Simulation summary

When CdHg₂Te₃ in P3̄m1, #164 (in the Hg₂ZnTe₃ lattice) is calculated with WC, the density of electronic states g(E) within roughly 0.2 eV on either side of the Fermi level is 0.476 states/eV per atom.
We ran r²SCAN on Fe₂MnNi in P4/mmm, #123 and found that its density of electronic states g(E) within roughly 0.2 eV on either side of the Fermi level is 0.642 states/eV per atom, its mean Fermi velocity ⟨vF⟩ is 3.457 10⁵ m/s, its spin polarisation of the electronic states near the Fermi level is -53.92 % and its maximum local spin moment is 3.493 μ_B.
When AuSn₄ in I4₁/a, #88 is calculated with PBEsol, the density of electronic states g(E) within roughly 0.2 eV on either side of the Fermi level is 0.491 states/eV per atom.
We ran vdW-DF3-opt1 on Hf₂PtS₄Te₂ in P3m1, #156 and found that its density of electronic states g(E) within roughly 0.2 eV on either side of the Fermi level is 0.246 states/eV per atom.
When As₂BaMnO₂SrZn₂ in I4mm, #107 is calculated with WC, the density of electronic states g(E) within roughly 0.2 eV on either side of the Fermi level is 0.228 states/eV per atom, the spin polarisation of the electronic states near the Fermi level is -61.05 % and the maximum local spin moment is 4.249 μ_B.
When Mn4Fe2GaSn in Pmmm is calculated with LDA, the density of electronic states g(E) within roughly 0.2 eV on either side of the Fermi level is 0.948 states/eV per atom, the spin polarisation of the electronic states near the Fermi level is 26.00 % and the maximum local spin moment is 2.089 μ_B.
When Au₄CoRu₄ in I4/mmm, #139 (-3.6% (100) biaxial strain) is calculated with HSE06, the density of electronic states g(E) within roughly 0.2 eV on either side of the Fermi level is 0.483 states/eV per atom, the spin polarisation of the electronic states near the Fermi level is 5.54 % and the maximum local spin moment is 2.517 μ_B.
We ran BLYP on D019 InNi₃ (at p = 16 GPa) and found that its density of electronic states g(E) within roughly 0.2 eV on either side of the Fermi level is 1.071 states/eV per atom, its spin polarisation of the electronic states near the Fermi level is -36.31 % and its maximum local spin moment is 0.150 μ_B.